Calculated properties

At the r2SCAN+rVV10 level, Pt2Mo-type VNi₂(110) (spin polarization neglected) shows an E_surf of 2.85 J m⁻².

According to r2SCAN, the (11-22) surface of PbSb2O6-type CaSb2O6 [P-31m] has an E_surf of 1.17 J m⁻².

At the r2SCAN level, ordered Hf₀.₈Ti₀.₂C(001) [I4/m] shows an E_surf of 1.82 J m⁻².

According to r2SCAN, Nb₄NiGa(111) [P4/mcc] (spin polarization neglected) has an E_surf of 2.45 J m⁻².

At the r2SCAN level, cubic spinel cadmium dichromium tetraoxide(100) (remark: may be polar) shows an E_surf of 1.59 J m⁻².

According to r2SCAN, Na₂MnSe₂(110) [Ibam] has an E_surf of 0.40 J m⁻².

At the r2SCAN level, Ag₃AuCd(113̄) [P2₁/m] shows an E_surf of 0.94 J m⁻².

At the r2SCAN level, YMg₈Cu₄(310) [I4/mmm] shows an E_surf of 1.06 J m⁻².

According to r2SCAN+rVV10, rhombohedral perovskite potassium metaniobate(112̄0) has an E_surf of 1.23 J m⁻².

According to r2SCAN, TlPaO₃(110) [Pm3̄m] has an E_surf of 0.95 J m⁻².

According to r2SCAN, NbW₂MoB₄(013) [Amm2] has an E_surf of 2.90 J m⁻².

At the r2SCAN level, Zr₂AlSi₂(121) [Immm] shows an E_surf of 1.40 J m⁻².

At the r2SCAN level, Hf₂Be₂In(211) [P4/mbm] shows an E_surf of 2.17 J m⁻².

According to r2SCAN, Cu₂ZnSiTe₃S(111̄) [Cm] has an E_surf of 0.41 J m⁻².

According to r2SCAN, Al₄Si(101) [I4/m] has an E_surf of 0.87 J m⁻².

According to r2SCAN+rVV10, Ta₅Ge₃(114) [I4/mcm] has an E_surf of 2.56 J m⁻².

According to r2SCAN+rVV10, AgHg₂BS₄(100) [Pmn2₁] has an E_surf of 0.36 J m⁻².

According to r2SCAN+rVV10, the (12-1) surface of As4Se4 [P21/c] has an E_surf of 0.21 J m⁻².

At the r2SCAN level, HfNbGe(102) [Pnma] shows an E_surf of 2.34 J m⁻².

According to r2SCAN+rVV10, Cs₃(SeH)Se(010) [P2₁/c] has an E_surf of 0.21 J m⁻².

According to r2SCAN, Hf₁₅ReO₃₂(11̄1) [P1] has an E_surf of 1.58 J m⁻².

At the r2SCAN+rVV10 level, carbon dioxide-I(221) shows an E_surf of 0.14 J m⁻².

According to r2SCAN, anilite Cu₇S₄(112) has an E_surf of 0.42 J m⁻².

At the r2SCAN level, BaNb₃O₇N(010) [Cm] shows an E_surf of 0.98 J m⁻².

At the r2SCAN+rVV10 level, BaLa₃Se₄(101̄6) [P6₃/mmc] shows an E_surf of 0.87 J m⁻².

At the r2SCAN level, ScRuB₂(100) [Pnma] shows an E_surf of 2.70 J m⁻².

According to r2SCAN+rVV10, the (10-14) surface of 6R-CaSi2 [R-3m] has an E_surf of 1.00 J m⁻².

At the r2SCAN level, Nb₂MnFe₃(101̄1) [P6₃/mmc] shows an E_surf of 2.62 J m⁻².

At the r2SCAN+rVV10 level, YSb₃S₆(100) [P2₁/m] shows an E_surf of 0.28 J m⁻².

At the r2SCAN level, Zr₅N₆(131) [C2/m] shows an E_surf of 1.30 J m⁻².

At the r2SCAN level, Ba₂YAg₅S₆(201̄) [C2/m] shows an E_surf of 0.55 J m⁻².

At the r2SCAN level, K₈NaAg₇Bi₈Cl₄₀(112̄) [C2] shows an E_surf of 0.12 J m⁻².